First-principles data

r2SCAN+rVV10 predicts that (NO2)Cu2F5 (C2/c, #15) has a largest atomic moment of 0.74 μB, a magnetisation of 0.00 T and a lead of parallel spins over the best other order of -31 meV per magnetic atom.
r2SCAN+U predicts that Cu7Co17O32 (P-4m2, #115) has a bulk modulus of 211 GPa.
DFT (r2SCAN) predicts that TaFe2 (Fd-3m, #227) has a lead of the best altermagnetic order over the best other of -217.8 meV per magnetic atom.
DFT (r2SCAN) predicts that HfTi3N (Pmn21) has a volume of 15.6 Å³ per atom.
DFT (r2SCAN) predicts that W4Si3 (P4/nmm, #129) has a volume of 14.3 Å³ per atom.
r2SCAN+U gives YCrNbO6 (Pna2_1, #33) (remark: the magnetic order is undecided) a largest atomic moment of 1.63 μB, a magnetisation of 0.23 T and a lead of parallel spins over the best other order of 0.0 meV per magnetic atom.
r2SCAN+rVV10 predicts that Sr5Bi6NiO12Br6 (Amm2, #38) has a bulk modulus of 47 GPa.
HSE06+D3 predicts that RhVS4 (P41) has a calculated least direct gap of 1.55 eV and a density of 4.73 g/cm³.
r2SCAN+rVV10 gives beta-In2Se3 a calculated band gap of 0.27 eV. In experiments on In2Se3 (R-3m), the band gap is 1.31 eV (β).
hybrid DFT (HSE06) predicts that KAg(NO3)F (P2_12_12_1, #19) has a calculated least direct gap of 4.28 eV.
r2SCAN+U gives Cs3NaFe12O20 (Fm-3) a magnetic moment of 0.00 μB per atom.
r2SCAN+U gives Mo5O12 (Ia-3d, #230) a magnetic moment of 0.00 μB per atom.
DFT (r2SCAN) predicts that Cr2GaC (R-3m) has a volume of 11.9 Å³ per atom.
DFT (r2SCAN) predicts that MgHfVN3 (C2/m) has a density of 7.94 g/cm³, a cohesive energy of 6.00 eV/atom and a states at Fermi level of 0.082 per eV per atom.
DFT (r2SCAN) gives VCuSi (I4/mmm) a formation energy of -0.30 eV per atom.
DFT (r2SCAN) gives Mn2Co3Ge (R-3m, #166) a largest atomic moment of 3.85 μB, a size of the spin polarisation at Fermi level of 52 % and a lead of parallel spins over the best other order of 5 meV per magnetic atom.
r2SCAN+rVV10 gives B2O3 (Fdd2) a bulk modulus of 18 GPa. As measured, B2O3 (amorphous) has a bulk modulus of 12.1 GPa (293 K).
DFT (r2SCAN) predicts that CuPt2ScO6 (P-1, #2) (remark: the magnetic order is undecided) has a largest atomic moment of 0.64 μB, a magnetisation of 0.10 T and a lead of parallel spins over the best other order of 0.0 meV per magnetic atom.
DFT (r2SCAN) predicts that Ti2Pt3Ag (Pbcm) has a formation energy of -0.82 eV per atom.
r2SCAN+rVV10 gives Cr2Mo2Te5 (P-1, #2) (remark: the magnetic order is undecided) a largest atomic moment of 3.31 μB, a magnetisation of 0.00 T and a size of the spin polarisation at Fermi level of 0.00 %.
r2SCAN+U gives CuMg2O3 (Immm) a gain of a spin spiral over the lowest collinear order of 0.0 meV per magnetic atom, an angle from collinear of the spiral's nearest spins that turn of 0.00 ° and a twist of the spin spiral of 0 ° per nm.
DFT (r2SCAN) predicts that Y3Co13Al2 (Cmmm, #65) has a volume of 14.2 Å³ per atom.
DFT (r2SCAN) gives FeNi4GeTe2 (R3m, #160) a largest atomic moment of 3.22 μB, a magnetisation of 0.00 T, a size of the spin polarisation at Fermi level of 0.00 % and a lead of parallel spins over the best other order of -107 meV per magnetic atom.
DFT (r2SCAN) predicts that ReMnGe2 (P21/m) has a formation energy of -0.01 eV per atom.
DFT (r2SCAN) gives RbLi(NO3)2 (R-3, #148) a volume of 13.2 Å³ per atom.
r2SCAN+rVV10 gives the BiSnTe3 (0001) surface (P-31m, #162) a surface energy of 0.14 J/m².
DFT (r2SCAN) gives Mo4RhB4 (C2/m, #12) a formation energy of -0.46 eV per atom.
DFT (r2SCAN) gives MgMo2N4 (R-3m, #166) a shear modulus of 208 GPa and a Young's modulus of 505 GPa.
DFT (r2SCAN) predicts that Co3Ru4Al (Im-3m) has a magnetic moment of 1.39 μB per atom.
DFT (r2SCAN) predicts that V2Cr2GaAl (P3m1, #156) has a magnetic moment of 0.31 μB per atom.
DFT (r2SCAN) gives Zr3Al2 (P4_2/mnm, #136) a volume of 20.5 Å³ per atom.
DFT (r2SCAN) predicts that ordered CrTe0.5Se0.5 (P-6m2, #187) has a calculated band gap of 0.00 eV.